Calculated properties

According to r2SCAN+D3(BJ), monoclinic Nb₂PtTe₆ in C2/m has a calculated band gap E_g of 0.0 eV.